Calculated properties

B5C36N5 (space group P1) was studied in the RPA on formation and cohesion (on r2SCAN's orbitals), where its formation energy by the RPA equals -0.23 eV per atom and its cohesive energy by the RPA equals 6.92 eV per atom.
Pd2ScGe (space group Fm-3m) was studied in the RPA on formation and cohesion (on r2SCAN's orbitals), where its formation energy by the RPA equals -0.81 eV per atom and its cohesive energy by the RPA equals 4.54 eV per atom.
Within the RPA on formation and cohesion (on r2SCAN's orbitals), delafossite AgAlO2 (space group R-3m) is found to have a formation energy by the RPA of -2.22 eV per atom and a cohesive energy by the RPA of 4.93 eV per atom.
Within the RPA on formation and cohesion (on r2SCAN's orbitals), Ti2ScCN2 (space group Immm) (remark: from hcp Ti) is found to have a formation energy by the RPA of -1.54 eV per atom.
HfBa2O4 (space group I4/mmm) was studied in the RPA on formation and cohesion (on r2SCAN's orbitals), where its formation energy by the RPA equals -3.45 eV per atom and its cohesive energy by the RPA equals 6.27 eV per atom.
Within the RPA on formation and cohesion (on r2SCAN's orbitals), Ni4GeAs (space group Pnma) (remark: from grey As) is found to have a formation energy by the RPA of -0.22 eV per atom.
aluminum arsenate (space group I-4) was studied in the RPA on formation and cohesion (on r2SCAN's orbitals), where its formation energy by the RPA equals -2.27 eV per atom and its cohesive energy by the RPA equals 4.92 eV per atom. In the lab, AlAsO4 (P3121) shows a formation enthalpy of -1431.1 kJ/mol, or -2.4721 eV/atom (298.15 K).
Within the RPA on formation and cohesion (on r2SCAN's orbitals), strontium arsenate (space group R-3m) (remark: from grey As) is found to have a formation energy by the RPA of -2.61 eV per atom. In experiments on it, the formation enthalpy is -2.6446 eV/atom (298 K).
Within the RPA on formation and cohesion (on r2SCAN's orbitals), Os5Ta3ZrSc (space group R3m) (remark: from hcp Zr) is found to have a formation energy by the RPA of -0.41 eV per atom.
C9S (space group C2/m) was studied in the RPA on formation and cohesion (on r2SCAN's orbitals), where its formation energy by the RPA equals 0.14 eV per atom and its cohesive energy by the RPA equals 6.53 eV per atom.
Within the RPA on formation and cohesion (on r2SCAN's orbitals), ScHS (space group P-6m2) is found to have a formation energy by the RPA of -1.54 eV per atom and a cohesive energy by the RPA of 4.54 eV per atom.
Within the RPA on formation and cohesion (on r2SCAN's orbitals), ZnHg2Se2I2 (space group C2) is found to have a formation energy by the RPA of -0.45 eV per atom and a cohesive energy by the RPA of 1.73 eV per atom.